monoclinic MoKCl6 (No. 8) was studied in HSE06, where its calculated direct band gap equals 1.41 eV.